DFT results

| compound | system | theory | remark | result | measured |
|---|---|---|---|---|---|
| +2 charged peroxide defect (self-trapped holes) in amorphous indium gallium zinc oxide (In:Ga:Zn = 5:1:3) | on atoms within a few Å of an O site at the top of the valence band, originally bonded to Zn at 1.98 Å, Ga at 1.99 Å, Zn at 2.16 Å, In at 2.16 Å | HSE06 (relaxed in HSE06) | a learned potential made the glass; not checked against measurements, and a related check on crystals missed; one site in one model | correlation energy U including structural relaxation -0.74 eV | - |
| clean anatase TiO2(101) surface | ordered monolayer of the phosphonic acid C18H39O3P (R-PO(OH)2 → RPO3H* + H*, R = octadecyl, H* on a surface anion), 3.45 molecules per nm², 2 per cell | r2SCAN+rVV10 on rev-vdW-DF2 geometries | this kind of calculation missed its lab check; such changes were mostly too negative | surface-dipole contribution to the work function change on coating (vacuum-level step, no band bending) -1.28 eV | - |
| Cl⁺ + Ba + 2e⁻ channel in the electron ionization of gas-phase BaCl | - | ωB97M-V//ωB97X-D3(BJ) | not checked against measurements | thermochemical threshold at 0 K 17.53 eV | - |
| a 5-layer stack of WS2 in AbA BcB AbA CaC AbA stacking | sites lettered from the bottom, anions in capitals | optB86b-vdW | not checked against measurements | interlayer spacing between layers 1 and 2 from the bottom (nearest atomic planes) 3.068 Å; interlayer spacing between layers 2 and 3 from the bottom (nearest atomic planes) 3.066 Å; interlayer spacing between layers 3 and 4 from the bottom (nearest atomic planes) 3.067 Å; interlayer spacing between layers 4 and 5 from the bottom (nearest atomic planes) 3.069 Å | - |
| InAs(110) clean surface | reaction Al(CH3)3(g) → Al(CH3)2* + CH3* (dissociative adsorption; Al(CH3)2 goes to the As atom and CH3 to the In atom) at two bonded surface atoms (bare In and bare As), 1.57 nm² cell | HSE06-D3(BJ)//r2SCAN+rVV10 | not checked against measurements | binding energy before reaction (negative if bound) -1.40 eV; reaction energy from separated reactants to product -1.28 eV | - |
| aqueous cleavage of the B-O bond of B(OH)2-OSi(OH)3 (a cluster model of borosilicate glass) by water (helped by H2PO4⁻) | 3 further explicit waters, etchant at 1 mol/L, associative path | PBE0-D3(BJ)/SMD//B3LYP-D4 | this method missed its lab check | Gibbs free energy of the reactant complex relative to the separated reactants at 25 °C -0.5 kJ mol⁻¹; relative Gibbs energy of TS1 (B-O formation, 25 °C, separated reactants taken as zero) 21.7 kJ mol⁻¹; free energy of intermediate 1 (adduct) at 25 °C with respect to the separated reactants 8.8 kJ mol⁻¹; Gibbs free energy change from the isolated reactants to the second transition state (hydrogen transfer) at 25 °C 7.6 kJ mol⁻¹; ΔG(separated reactants → adduct Int2) at 25 °C 8.0 kJ mol⁻¹; ΔG(isolated reactants → TS3) at 25 °C with B-O bond breaking and H transfer in TS3 23.6 kJ mol⁻¹ | - |
| 2-atom Rh cluster on β-Si3N4(0001) with 6.0 Si-H and 6.0 NH per nm² | lowest form found, including any reaction with the surface | r2SCAN+rVV10 | it reacts with the surface, and a lower structure may well be missing | shortest Rh-Rh distance in the cluster 2.54 Å; shortest adsorbate–H(surface) distance 1.58 Å; Σq_Bader over the cluster atoms -0.85 e; Σm_Hirshfeld over the cluster atoms (spin only) 0.0 μ_B; cluster–support adhesion energy, E_adh (gas-phase cluster fixed in the adsorbed geometry as reference, positive for binding) 5.20 eV | - |
| surface reaction CH2CHC(ads) → CHCHC(ads) + H(ads) on the Mo/N-terminated (001) plane of β-Mo2N | - | harmonic transition-state theory on rev-vdW-DF2 | this method missed its lab check on barriers; the program warned about an electronic state | log10 k_fwd (s⁻¹) at 200 °C -1.7; log10 k_fwd (s⁻¹) at 300 °C 1.0; log10 k_fwd (s⁻¹) at 400 °C 2.8 | - |
| gas-phase reaction SnMe3(hfac) → SnMe3 + hfac | hfac: hexafluoroacetylacetonato | CCSD(T)//PBE0-D3(BJ) | not checked against measurements | BDE_298 356.3 kJ mol⁻¹ | - |
| one Ne atom on free-standing graphene with a ten-atom hole (two fused rings) whose 8 rim atoms each carry one H | - | rev-vdW-DF2 on r2SCAN+rVV10 geometries | r2SCAN+rVV10 missed its lab check on the few such cases measured; partly strain, at r2SCAN+rVV10's lattice constant | permeation TS energy (gas-phase reference) 0.049 eV; permeation barrier from the physisorbed state 0.092 eV | - |
| amorphous phase of InGaZnO4 (3 K/ps quench) | In atom (neighbours O at 2.05, 2.07, 2.08, 2.20 and 2.29 Å; nearest metal Zn at 3.15 Å; 2.67 Å from the defect) at interstitial H (charge +1; as a hydroxyl; nearest metals In at 2.5 Å, In at 2.7 Å, In at 2.7 Å, Zn at 2.7 Å and Ga at 2.7 Å) | HSE06 on r2SCAN geometries | such values missed their lab check, which had only other elements; a learned potential made the glass | QCC C_Q for In-115 379 MHz; asymmetry parameter of the nuclear quadrupole interaction 0.66 | - |
| splitting of chemisorbed HCO into adsorbed CH and an oxygen adatom on Si-terminated Mo3Si(110) | - | RPBE//rev-vdW-DF2 | not checked against measurements | reaction energy with each species adsorbed separately -0.76 eV | - |
| PH3 on bare low-quartz SiO2(0001) with siloxane bridges | coverage 0.70 per nm², intact | ωB97M-V//r2SCAN+rVV10 | not checked against measurements | binding energy to the surface (negative if bound) -0.18 eV | - |
| gallium(III) arsenide (GaAs) | interstitial Cu | DD-RSH-CAM + a hydrogenic model with r2SCAN's band mass | a lower state may be missing; spin-orbit coupling matters here, and is left out; less sure for a partly filled d or f shell; this method missed its lab check | (+1/0) level relative to the valence band maximum 1.57 eV; (+1/0) level's depth below the conduction band minimum 0.00 eV | GaAs (F-43m): defect level below the conduction band = 0.07 eV (for Cu, interstitial, single donor), defect level below the conduction band = 0.07 eV (for Cu, single donor, interstitial) |
| (001)-oriented Si with an otherwise Cl-saturated 2×1 surface reconstruction | reaction GeH3Cl(g) → GeH3* + Cl* (dissociative adsorption) at the two atoms of one dimer (bare Si and bare Si), 2.36 nm² cell | transition-state theory on r2SCAN+rVV10 | this method missed its lab check on barriers | log10 of the gas-surface reaction rate per available site (s⁻¹) at a reactant partial pressure of 1 Torr and 1000 °C 4.5; base-10 logarithm of the forward reaction rate constant (s⁻¹) from the adsorbed complex at 400 °C 11.5; base-10 logarithm of the forward reaction rate constant (s⁻¹) from the adsorbed complex at 600 °C 11.8; base-10 logarithm of the forward reaction rate constant (s⁻¹) from the adsorbed complex at 800 °C 12.0; base-10 logarithm of the forward reaction rate constant (s⁻¹) from the adsorbed complex at 1000 °C 12.1 | - |
| ion-pair production in the gas phase (e + WH2 → WH⁺ + H⁻ + e) | - | PBE0-D3(BJ)//ωB97X-D3(BJ) | not checked against measurements | thermochemical threshold at 0 K 10.29 eV | - |